When trigonal La3SbTe2 [P-3m1] is calculated with r2SCAN+rVV10, the E_form is -1.76 eV atom⁻¹.
When triclinic Pd3Se8 [P1] is calculated with DFT (r2SCAN), the E_form is -0.26 eV atom⁻¹.
When orthorhombic CdIn2Zr2S8 [C222_1] is calculated with r2SCAN+rVV10, the E_form is -1.21 eV atom⁻¹.
When Sc4Hf3O12 [P-1] is calculated with DFT (r2SCAN), the E_form is -3.82 eV atom⁻¹.